Calculated properties

The (10-10) surface of Zr6GeBi2 (P-62m) (6.6 Å film) was studied in LDA (remark: doubtful: the average over energy may be far from the value at the Fermi level itself, and can even change the other way), where its density of states within about 0.2 eV of the Fermi energy equals 1.073 states/eV per atom.
Within LDA+U, HoAuPb (F-43m) is found to have a density of states within about 0.2 eV of the Fermi energy of 1.113 states/eV per atom, an avg. Fermi velocity v_F of 1.305 10⁵ m/s, a near-E_F spin polarization of -81.40 % and a maximum atom-resolved spin moment of 3.758 Bohr magnetons.
The (001) surface plane of Sr3ZnIn (Cmcm) (5.6 Å film) was studied in r2SCAN+D3(BJ)-ATM+SOC, where its density of states within about 0.2 eV of the Fermi energy equals 0.676 states/eV per atom.
LuCuAl (P-62m) was studied in HSE06 (remark: doubtful), where its density of states within about 0.2 eV of the Fermi energy equals 0.343 states/eV per atom.
The (110) surface plane of AgZnTe2 (I-42d) (6.6 Å film) was studied in vdW-DF2, where its density of states within about 0.2 eV of the Fermi energy equals 1.081 states/eV per atom.
The (101) surface plane of Hf2Ti4In2C (I4/mmm) (4.9 Å film) was studied in r2SCAN, where its density of states within about 0.2 eV of the Fermi energy equals 1.272 states/eV per atom.
Within optB88-vdW, the (11-20) surface plane of Cu3Al4 (R-3m) (5.6 Å film) is found to have a density of states within about 0.2 eV of the Fermi energy of 0.376 states/eV per atom.
Within HSE06, the (010) surface of Mg4La2IrRh (Amm2) (4.1 Å film) (remark: doubtful) is found to have a density of states within about 0.2 eV of the Fermi energy of 0.466 states/eV per atom.